Crystal	Symmetry	Functional	Remark	Maximum zone-center phonon frequency (no LO-TO splitting) [cm^-1]
Mn2In2N3Cl3	#187	PET-OMat-S (machine-learned potential)	without LO-TO splitting	510
NbTaSrBa3Se9	#156	MACE-MPA-0 (machine-learned potential)	without LO-TO splitting	252